Compound, Symmetry, System, Method, Remark, Result
ClSbTe, -, freestanding sheet, HSE06, doubtful, ionization potential (IP) 5.96 eV
AtK, P63/mmc, -, MS-B86bl, -, V/N 66.6 Å³ per atom
FeCo3Pd, P1, P1 order, HSE06, doubtful: it includes the strain energy of another functional's geometry, energy relative to the Cm ordering -2.007 meV per atom
Mg2HgZnS4, Cm, +3% biaxial strain in the (010) plane, PET-OMat-S (machine-learned potential), -, strain energy 12.40 meV per atom; avg. in-plane stress (+ = tension) 2.841 GPa
PtNi2CuTi4, P4mm, on the lattice of PtNi2CuAl4, LDA, -, computed band gap 0.00 eV
Al2C3MgNb6, Cc, -, PBEsol, -, V/N 14.7 Å³ per atom
N4Rb2TiW, I-4, -, LDA, -, computed band gap 1.68 eV
C14H8N2, P21, P = 1.5 GPa, HSE06+D3(BJ), doubtful: the cell isn't fully relaxed, m_e* 2.01 m_0
Ca2NiO6Pd, R-3, "R-3 configuration, 0% heteroatomic pairs", HSE06, -, ΔH_f -1.53 eV per atom
FeHf3, P4/mmm, -, MACE-MPA-0 (machine-learned potential), without LO-TO splitting, ω_max(Γ) 147 1/cm
CoMoTi3V3, Fmmm, -, PBEsol, -, D(E) averaged from about 0.4 eV below to about 0.4 eV above E_F 1.231 states/eV per atom; max. Γ phonon freq. (computed cell) 339.2 1/cm; energy relative to the R-3 ordering 10.77 meV per atom
Sn3O4, P21/c, +1.5% uniaxial strain along [001], r²SCAN+rVV10, -, first-shell O bond distance (max.) 2.118 Å; mean lateral strain ε_lat -0.608 %
Ca2LuNi7P3, I-4m2, -, PBEsol+DMFT, -, largest persistent d-electron local moment in the paramagnet 0.072 μB; maximum short-time (τ = 0) d-shell moment 1.002 μB; m*/m_band 1.293
IrMnO4, P2/m, -, MS-B86bl, doubtful: it includes the strain energy of another functional's geometry, ΔE (vs. P21 phase) -0.62 meV per atom
S3SnTh, P21/m, -, HSE06, -, ΔH_f -1.44 eV per atom
SSe2Sn6Te3, C2/m, -, PBEsol, -, ΔH_f -0.36 eV per atom
O6Pb2SnZr, Pmm2, -, SevenNet-l3i5 (machine-learned potential), -, ΔH_f -1.91 eV per atom
FeNiPt, Amm2, -, PBEsol, -, V/N 12.4 Å³ per atom
In3Ga4AlN8, Pm, -, PBEsol, -, V/N 12.7 Å³ per atom
Co4Mn2Pd3, C2/m, -, PET-OMat-S (machine-learned potential), -, V/N 13.2 Å³ per atom
WRh2Ga, I4/mmm, -, MACE-MPA-0 (machine-learned potential), -, G_Hill 84.03 GPa; polycrystalline Young's modulus (Hill) 227.6 GPa; elastic constant C11 339.7 GPa; elastic constant C12 256.3 GPa; elastic constant C13 205.2 GPa; elastic constant C33 336.9 GPa
Fe3Ir2Ni6Pd, Pmm2, constrained to the Fe3Co2PdNi6 lattice, HSE12s, doubtful: it relaxed to a cell whose proportions differ from the given one's by over 8%, computed band gap 0.00 eV
ordered AlP0.5As0.5, P3m1, -, HSEsol, -, computed minimum vertical band gap 2.610 eV
La3OPS2, C2/m, -, HSE06, -, computed minimum vertical band gap 1.641 eV
Al2Ga3In2P7, R3m, "+1.5% [1-100] uniaxial strain, lateral dimensions fixed", HSE06, -, computed band gap 1.85 eV
C6Cs2LiN6Os, Fm-3m, -, LDA, doubtful: the smearing may have much effect on the result, total magnetic moment per atom 0.00 μB per atom
AlBP2, R3m, -, HSE06, -, computed minimum vertical band gap 2.192 eV
CoHf4P, P4/mcc, -, optB88-vdW, -, D(E) averaged from about 0.4 eV below to about 0.4 eV above E_F 0.903 states/eV per atom
Ni2Co3In3, P-62m, on the lattice of Pd2Co3In3, PBEsol, -, D(E) averaged from about 0.2 eV below to about 0.2 eV above E_F 1.258 states/eV per atom; spin polarization ratio near the Fermi energy -66.03 %; highest spin magnetic moment among all atomic sites 1.396 μB
C20H17ClN2O4, P1, P = 4.5 GPa, rVV10, -, first-shell O bond distance (max.) 1.491 Å; relative volume change -15.46 %
C2Mn6O, Cmmm, -, r²SCAN, -, theoretical density 6.061 g/cm³; ⟨d_NN⟩ 1.972 Å; unit-cell parameter a 6.517 Å; unit cell dimension b 7.034 Å; length of lattice vector c 8.836 Å
CdAt2, R-3m, -, LDA, -, orientationally averaged effective hole mass (harmonic average) 0.607 m_0